Simulation summary

1. Mg2PbSiAs4 (I-4): PBEsol (remark: doubtful) mean electronic dielectric constant ε∞ 13.93, polarization-averaged long-wavelength refractive index 3.732
2. CdMg2S3 (Cc): PBEsol mean electronic dielectric constant ε∞ 4.717, polarization-averaged long-wavelength refractive index 2.172
3. silicon dioxide (I-42d): r2SCAN mean electronic dielectric constant ε∞ 2.151, polarization-averaged long-wavelength refractive index 1.466, extraordinary minus ordinary refractive index 0.003 [lab value: SiO2 (amorphous): electronic permittivity = 2.098 (extrapolated from visible refractive index, refractive index dispersion), refractive index = 1.458 (visible); SiO2 (quartz (amethyst), P3121): size of the birefringence = 0.009 (single crystal)]
4. InSbF6 (C2/m), +1.5% shear strain between [100] and [010]: r2SCAN+D3(BJ)-ATM mean electronic dielectric constant ε∞ 2.594, polarization-averaged long-wavelength refractive index 1.611
5. RbSnInBr5Cl (P1): PBEsol mean electronic dielectric constant ε∞ 3.499, polarization-averaged long-wavelength refractive index 1.871
6. Ca3SiO5 (P-43m): r2SCAN mean electronic dielectric constant ε∞ 3.112, polarization-averaged long-wavelength refractive index 1.764, extraordinary minus ordinary refractive index 0.000 [lab value: Ca3SiO5 (alite): refractive index = 1.7; Ca3SiO5 (phase not stated): size of the birefringence = 0.009]
7. SrScAgSe3 (Cmcm): r2SCAN+D3(BJ) mean electronic dielectric constant ε∞ 7.555, polarization-averaged long-wavelength refractive index 2.749
8. Ca2ZnAs2 (Cmc2_1): r2SCAN mean electronic dielectric constant ε∞ 9.187, polarization-averaged long-wavelength refractive index 3.031